Compound	Space group	Functional	Remark	Computed band gap [eV]
DySm₂Li₃Te₆	C2/m, No. 12	HSE06	4f levels left out	1.42